First-principles data

crystal & space group & system & functional & result \\
\hline
TaTiN2 & I4_1/amd & Ag_{Ti} center, chemically ordered alloy & r2SCAN & Bader charge on Ag 0.54 e; Ag site moment, m(Ag) 0 μ_B; relaxation volume ΔV_rel 6.7 Å^3; nearest Ag–N separation 2.30 angstrom \\
Mo3Si & Pm-3n & Ag migration by the vacancy mechanism, on Mo's site, paired with a vacancy of Mo & r2SCAN & silver Bader net charge in the minimum-energy state -0.23 e; magnetic moment of Ag in the lowest-energy state 0 μ_B; ground-state relaxation volume -3.9 Å^3; d_min(Ag-Si) in the lowest-energy configuration 2.58 angstrom; d_min(Ag-Mo) in the lowest-energy configuration 2.87 angstrom \\
ScAl & Pm-3m & Ag migration by the vacancy mechanism, on Sc's site, paired with a vacancy of Sc & r2SCAN & q_Bader(Ag) at the transition state -1.08 e; magnetic moment of Ag at the transition state 0 μ_B; defect relaxation volume in the saddle-point configuration -5.6 Å^3; d_min(Ag-Al) at the TS 2.71 angstrom; d_min(Ag-Sc) at the TS 2.94 angstrom \\
molybdenum monocarbide (MoC) & P-6m2 & interstitial silver (Ag_{i}) diffusion & r2SCAN & q_Bader(Ag) at the transition state -0.19 e; magnetic moment of Ag at the transition state 0 μ_B; defect relaxation volume in the saddle-point configuration 21.8 Å^3; d_min(Ag-C) at the TS 2.08 angstrom; d_min(Ag-Mo) at the TS 2.33 angstrom \\